Crystal & Symmetry & Theory & Result \\
\hline
CaPd$_4$Ag$_8$ & No. 139 & r2SCAN & Drude plasma energy ħΩ_p 5.42 eV; root-mean-square Fermi velocity 8.62 ×10⁵ m/s; resistivity–mean free path product (ρλ) 15.0 ×10⁻¹⁶ Ω m²; minimum plasma energy ħω_p 5.30 eV; maximum Drude plasma frequency 5.48 eV; resistivity × MFP along the best axis 14.9 ×10⁻¹⁶ Ω m² \\
Li$_3$MnSbO$_6$ & No. 5 & r2SCAN+U & n(Mn 3d) per atom summed over filled states 4.8; occupied Mn 3d band centre relative to the VBM -3.35 eV; n(Sb 5s) per atom summed over filled states 0.7; occupied Sb 5s band centre relative to the VBM -7.39 eV; n(Sb 5p) per atom summed over filled states 1.0; occupied Sb 5p band centre relative to the VBM -4.24 eV \\
Ca2InGa2 & C2/m & r2SCAN & d$_{NN}$(Ga–Ga) 2.57 Å; NN In–Ga separation 2.75 Å; NN Ca–Ga separation 3.12 Å \\
Zr$_2$PtSi$_2$ & No. 12 & r2SCAN & average Bader volume per Zr atom 14.7 Å3; average Bader volume per Pt atom 22.2 Å3; average Bader volume per Si atom 17.0 Å3 \\
ScNbFe2 & P4/mmm & r2SCAN & V/N 14.9 Å³ per atom \\
TaPd$_6$Te & No. 123 & r2SCAN & interband part of Im ε(ω) at a photon energy of 0.5 eV 55; interband part of Im ε(ω) at a photon energy of 0.75 eV 23; interband part of Im ε(ω) at a photon energy of 1 eV 18; interband part of Im ε(ω) at a photon energy of 1.25 eV 22; interband part of Im ε(ω) at a photon energy of 1.5 eV 28; interband part of Im ε(ω) at a photon energy of 2 eV 27 \\
PaIO$_6$ & No. 148 & r2SCAN & in-plane (ab) hole effective mass 3.4 m_e; hole effective mass along the c axis 2.3 m_e \\
SrGa$_2$Sn$_4$ & No. 65 & r2SCAN & E$_f$ -0.14 eV atom⁻¹ \\
C$_{12}$H$_{16}$NiO$_2$S$_8$ & No. 2 & r2SCAN+rVV10 shifted to the HSE06 gap & refractive index for 589 nm light polarised at an angle of 46° to the a-axis 1.86; n (λ = 589 nm, E at 23° to b) 1.87; refractive index at 589 nm at 22° to the c axis 2.31 \\
Sr$_2$AgF$_8$ & No. 71 & r2SCAN & mean net atomic charge of Ag from Bader analysis 1.54 e; mean net atomic charge of Sr from Bader analysis 1.74 e; mean net atomic charge of F from Bader analysis -0.63 e \\
Ni2PtZn & P4/mmm & r2SCAN & reflectance at a wavelength of 450 nm 63 %; reflectance at a wavelength of 550 nm 61 %; reflectance at a wavelength of 633 nm 64 %; reflectance at a wavelength of 650 nm 65 % \\
ScCo$_6$P$_4$ & No. 187 & r2SCAN & highest spin moment in any atom-centred sphere 0.75 μB \\
MgHfPt$_2$ & No. 63 & r2SCAN & DOS at the Fermi level 0.49 per eV per atom \\
Ti$_3$Pd$_2$Al$_2$ & No. 166 & r2SCAN & elastic tensor component C$_{11}$ 248 GPa; elastic tensor component C$_{12}$ 99.4 GPa; elastic tensor component C$_{13}$ 72.5 GPa; elastic tensor component C$_{33}$ 207 GPa; elastic tensor component C$_{44}$ 32.6 GPa; elastic tensor component C$_{14}$ 39.0 GPa \\
MgHf$_2$Rh$_3$ & No. 123 & r2SCAN & NN Hf–Rh separation 2.72 Å; NN Mg–Rh separation 2.81 Å \\
BeSnCl$_4$ & No. 31 & r2SCAN+rVV10 shifted to the HSE06 gap & direct absorption onset at α = 1 μm⁻¹ 4.07 eV; calculated blueshift of the absorption onset from the bandgap 0.12 eV; direct absorption onset at α = 10 μm⁻¹ 4.14 eV; direct absorption coefficient at 589 nm 0.00 per μm; ideal solar cell efficiency for a 0.5 μm thick absorber with direct absorption only 0.0 % \\